Calculated properties

Crystal  Functional  Remark  Result
SiI3OC(CH3)(CHC(CH3)(O)) adsorbed on Ni/Si-terminated NiSi(010) (axes b < a < c)  rev-vdW-DF2  a lower, chelated state may have been missed  O–Si bond distance in the adsorbate 1.61 Å; longest silicon-iodine bond length in the adsorbate 2.52 Å
SiH₂OCH₃ bound to the Si-terminated (210) face of HfSi (unit cell with b < c < a)  rev-vdW-DF2  -  O–Si bond distance in the adsorbate 1.74 Å; longest silicon-hydrogen bond length in the adsorbate 1.58 Å